Calculated properties

According to LAK on r²SCAN geometries, an O atom (bonded to 1 Ga and 3 Zn; 3.84 Å from the defect) at interstitial H (charge +1; as a hydroxyl; nearest metals Ga at 2.2 Å, Ga at 2.4 Å, Zn at 2.5 Å, Zn at 2.7 Å and Zn at 2.9 Å) in a-GaZnO (Ga:Zn = 1:2) (remark: such values missed their lab check; a learned potential made the glass) has a quadrupole coupling C_Q of ¹⁷O of -1.97 MHz.
At the HSE06 on r²SCAN geometries level, an O atom (bonded to 4 Zn; 2.86 Å from the defect) at an O vacancy holding one H (charge +1; as H on metal; the missing O was bonded to 4 Zn; nearest metals Zn at 1.9 Å, Zn at 2.0 Å, Zn at 2.0 Å, Zn at 2.6 Å and In at 3.0 Å) in a-InZnO (In:Zn = 1:5) (remark: such values missed their lab check; a learned potential made the glass) shows a quadrupole coupling C_Q of ¹⁷O of 4.14 MHz.
According to LAK on r²SCAN geometries, an O atom (bonded to 2 Ga and 1 Zn; 3.12 Å from the defect) at an O vacancy (charge +2; the missing O was bonded to 2 Ga and 2 Zn; nearest metals Ga at 2.1 Å, Zn at 2.2 Å, Ga at 2.4 Å, Ga at 3.5 Å and Zn at 3.5 Å) in a-GaZnO (Ga:Zn = 2:1) (remark: such values missed their lab check; a learned potential made the glass; includes a lasting rearrangement of the glass) has a quadrupole coupling C_Q of ¹⁷O of 4.95 MHz.
At the LAK on r²SCAN geometries level, an O atom (bonded to 2 In, 1 Ga and 1 Zn; 2.30 Å from the defect) at interstitial H (charge -1; as a hydroxyl; nearest metals Ga at 2.3 Å, In at 2.6 Å, In at 2.8 Å, In at 2.8 Å and Ga at 3.0 Å) in amorphous In-Ga-Zn oxide (In:Ga:Zn = 3:1:2) (remark: such values missed their lab check; a learned potential made the glass; it may ionize in a larger cell; metals trap two of the electrons, and in HSE06 such forms are almost never as stable as charge +1) shows a quadrupole coupling C_Q of ¹⁷O of 2.41 MHz.